{"compound": "CdZnTe2", "space_group": "I-42d", "method": "Stillinger-Weber (force field)", "G_VRH [GPa]": 20.31, "Hill-averaged Young's modulus [GPa]": 53.39, "c11 [GPa]": 68.76, "c12 [GPa]": 35.02, "c13 [GPa]": 38.07, "c33 [GPa]": 71.00}